DFT results

When a Zn atom (bonded to 4 O; 2.85 Å from the defect) at interstitial H (charge -1; as H on metal; nearest metals Zn at 1.6 Å, In at 2.0 Å, In at 2.4 Å, Zn at 2.8 Å and Ga at 3.7 Å) in amorphous mixed oxide of indium, gallium and zinc in the atomic proportions 2:1:1 is calculated with HSE06 on r2SCAN geometries (remark: such values missed their lab check; a learned potential made the glass; usually not the lowest form at this charge; includes a lasting rearrangement of the glass), the nuclear quadrupole coupling constant C_Q of ⁶⁷Zn is 20.7 MHz.
When a Zn atom (bonded to 5 O at 1.96 to 2.32 Å) in amorphous In-Ga-Zn oxide (In:Ga:Zn = 1:1:2) (defect-free, quenched sample 4) is calculated with r2SCAN with semicore states (remark: such values missed their lab check; a learned potential made the glass), the nuclear quadrupole coupling constant C_Q of ⁶⁷Zn is -9.0 MHz.
When a Zn atom (bonded to 4 O; 3.54 Å from the defect) at interstitial H (charge +1; as a hydroxyl; nearest metals Zn at 2.5 Å, In at 2.6 Å, Zn at 2.6 Å, Zn at 2.6 Å and Zn at 2.6 Å) in indium zinc oxide (amorphous, 1 In per 3 Zn) is calculated with HSE06 on r2SCAN geometries (remark: such values missed their lab check; a learned potential made the glass), the nuclear quadrupole coupling constant C_Q of ⁶⁷Zn is 17.8 MHz.
When a Zn atom (bonded to 4 O; 2.27 Å from the defect) at an O vacancy holding two H (charge +2; as one H on metal and a hydroxyl; the missing O was bonded to 1 Ga and 2 Zn; nearest metals Ga at 1.8 Å, Zn at 1.9 Å, Zn at 2.9 Å, Ga at 3.3 Å and Zn at 3.4 Å) in amorphous mixed oxide of indium, gallium and zinc in the atomic proportions 1:1:4 is calculated with HSE06 on r2SCAN geometries (remark: such values missed their lab check; a learned potential made the glass; the sign means little, as η is near 1), the nuclear quadrupole coupling constant C_Q of ⁶⁷Zn is -25.3 MHz.